Q: What does GGA-PBEsol give for CsCl-type CaTl [Pm-3m]?
A: The density ρ is 7.28 g/cm3 and the DOS at the Fermi level is 0.48 per eV per atom.

Q: What does r²SCAN give for CsBaLaF₆ [I4mm]?
A: The density ρ is 4.81 g/cm3, the energy above the convex hull of competing phases is 71 meV atom⁻¹ and the cohesion energy is 5.31 eV atom⁻¹.

Q: What does r²SCAN give for V3Al2 [I4/mmm]?
A: The density ρ is 4.78 g/cm3, the cohesion energy is 4.47 eV atom⁻¹ and the DOS at the Fermi level is 0.79 per eV per atom.

Q: What does r²SCAN give for BaSr(TeO₃)₂ [P1] (nonmagnetic calculation)?
A: The density ρ is 5.07 g/cm3 and the cohesion energy is 4.59 eV atom⁻¹.

Q: What does r2SCAN+rVV10 give for CdCl [C2/m]?
A: The density ρ is 4.82 g/cm3 and the cohesion energy is 2.33 eV atom⁻¹.

Q: What does rev-vdW-DF2 give for Nb₉Pd [R-3m]?
A: The density ρ is 8.93 g/cm3 and the DOS at the Fermi level is 1.00 per eV per atom.

Q: What does r²SCAN give for Cs₃Rh₆Bi₂As₄ [I4mm]?
A: The density ρ is 7.43 g/cm3, the energy above the convex hull of competing phases is 2 meV atom⁻¹, the cohesion energy is 3.99 eV atom⁻¹ and the DOS at the Fermi level is 0.30 per eV per atom.

Task: estimate the r2SCAN+rVV10 result for Sc2Zr2OSe6 [P-1].
Answer: density ρ 4.86 g/cm3 and cohesion energy 5.56 eV atom⁻¹

Q: What does r²SCAN give for GdH2 [Fm-3m]?
A: The density ρ is 7.16 g/cm3, the energy above the convex hull of competing phases is -23 meV atom⁻¹, the cohesion energy is 3.64 eV atom⁻¹ and the DOS at the Fermi level is 0.23 per eV per atom.
When it is measured, the density is 7.08 g/cm³.

Task: estimate the r²SCAN result for Hf3HgB4 [R-3m].
Answer: density ρ 12.72 g/cm3, energy above the convex hull of competing phases -5 meV atom⁻¹, cohesion energy 6.38 eV atom⁻¹ and DOS at the Fermi level 0.29 per eV per atom

Q: What does r2SCAN+rVV10 give for Cs₂SrCdBr₆ [I4/m]?
A: The density ρ is 4.31 g/cm3, the energy above the convex hull of competing phases is 23 meV atom⁻¹ and the cohesion energy is 3.25 eV atom⁻¹.

Task: estimate the r²SCAN result for CaLuNiH5 [I4mm].
Answer: density ρ 6.11 g/cm3, energy above the convex hull of competing phases 39 meV atom⁻¹, cohesion energy 3.41 eV atom⁻¹ and DOS at the Fermi level 0.10 per eV per atom

Task: estimate the r²SCAN result for CuMo₃Te₄ [P-1].
Answer: density ρ 7.59 g/cm3, energy above the convex hull of competing phases 53 meV atom⁻¹, cohesion energy 3.94 eV atom⁻¹ and DOS at the Fermi level 0.40 per eV per atom

Task: estimate the r²SCAN result for NaScCu2P2 [P-3m1].
Answer: density ρ 4.22 g/cm3, energy above the convex hull of competing phases -10 meV atom⁻¹, cohesion energy 4.06 eV atom⁻¹ and DOS at the Fermi level 0.13 per eV per atom

Task: estimate the r²SCAN result for Zr₅Si₃ [I4/mcm].
Answer: density ρ 5.91 g/cm3, energy above the convex hull of competing phases 68 meV atom⁻¹, cohesion energy 6.13 eV atom⁻¹ and DOS at the Fermi level 0.49 per eV per atom
When Zr5Si3 (P63/mcm) is measured, the density is 5.99 g/cm³.

Q: What does r2SCAN+rVV10 give for RbAs₄O₆Br [R3m]?
A: The density ρ is 3.99 g/cm3, the energy above the convex hull of competing phases is 27 meV atom⁻¹ and the cohesion energy is 4.06 eV atom⁻¹.

Q: What does r2SCAN+rVV10 give for CaAgP [P6₃/mmc]?
A: The density ρ is 4.83 g/cm3, the energy above the convex hull of competing phases is 31 meV atom⁻¹ and the cohesion energy is 3.83 eV atom⁻¹.

Q: What does r²SCAN give for NaCaScF₆ [P3]?
A: The density ρ is 3.67 g/cm3 and the cohesion energy is 5.34 eV atom⁻¹.

Task: estimate the r2SCAN+rVV10 result for RbCl3 [I4/mcm].
Answer: density ρ 2.66 g/cm3, energy above the convex hull of competing phases 34 meV atom⁻¹ and cohesion energy 2.46 eV atom⁻¹

Q: What does r²SCAN give for Ta₄NiBe [P4/mcc]?
A: The density ρ is 14.51 g/cm3, the energy above the convex hull of competing phases is 12 meV atom⁻¹, the cohesion energy is 6.92 eV atom⁻¹ and the DOS at the Fermi level is 0.75 per eV per atom.

Task: estimate the r²SCAN result for Pd₄Cu₃In [I4/mmm].
Answer: density ρ 10.69 g/cm3, energy above the convex hull of competing phases 1 meV atom⁻¹, cohesion energy 4.11 eV atom⁻¹ and DOS at the Fermi level 0.25 per eV per atom

Q: What does r2SCAN+rVV10 give for Hg₂AlSBr₂ [C2/m]?
A: The density ρ is 6.00 g/cm3 and the cohesion energy is 2.65 eV atom⁻¹.

Task: estimate the r²SCAN result for Lu₂(CN₂)₃ [R-3c].
Answer: density ρ 4.63 g/cm3, energy above the convex hull of competing phases -161 meV atom⁻¹ and cohesion energy 6.37 eV atom⁻¹

Task: estimate the r2SCAN+rVV10 result for RbTl₂BO₃ [P2₁3].
Answer: density ρ 7.02 g/cm3, energy above the convex hull of competing phases 13 meV atom⁻¹ and cohesion energy 4.61 eV atom⁻¹

Task: estimate the r2SCAN+rVV10 result for TlNdO₂ [Fd-3m].
Answer: density ρ 8.80 g/cm3 and energy above the convex hull of competing phases 143 meV atom⁻¹

Task: estimate the r²SCAN result for YTc₃B₂ [P6/mmm].
Answer: density ρ 8.12 g/cm3, energy above the convex hull of competing phases 124 meV atom⁻¹, cohesion energy 6.18 eV atom⁻¹ and DOS at the Fermi level 0.55 per eV per atom

Task: estimate the r²SCAN result for KVMoO6 [Cm].
Answer: density ρ 3.57 g/cm3, energy above the convex hull of competing phases 13 meV atom⁻¹ and cohesion energy 5.47 eV atom⁻¹

Q: What does r2SCAN+rVV10 give for CaTi₂O₄ [C2/m]?
A: The density ρ is 3.94 g/cm3, the energy above the convex hull of competing phases is 117 meV atom⁻¹, the cohesion energy is 6.56 eV atom⁻¹ and the DOS at the Fermi level is 0.29 per eV per atom.

Q: What does r²SCAN give for RhIrS3 [P2/c]?
A: The density ρ is 8.23 g/cm3, the energy above the convex hull of competing phases is -3 meV atom⁻¹ and the cohesion energy is 4.85 eV atom⁻¹.

Q: What does r2SCAN+rVV10 give for Cs₂GeCl₂F₄ [I4/mmm]?
A: The density ρ is 4.12 g/cm3, the energy above the convex hull of competing phases is 14 meV atom⁻¹ and the cohesion energy is 3.92 eV atom⁻¹.

Task: estimate the r2SCAN+rVV10 result for SrP₂ [P2₁/m].
Answer: density ρ 3.23 g/cm3, energy above the convex hull of competing phases 109 meV atom⁻¹, cohesion energy 3.87 eV atom⁻¹ and DOS at the Fermi level 0.30 per eV per atom

Q: What does r²SCAN give for Mg₂TaN₃ [Cc]?
A: The density ρ is 7.23 g/cm3 and the cohesion energy is 5.60 eV atom⁻¹.